Simulation summary

BaCo2GeO6 (space group P2_1) by r²SCAN+U -> formation energy -1.75 eV per atom
Sc3TiMnP5 (space group R3m) by r²SCAN+rVV10 -> formation energy -1.38 eV per atom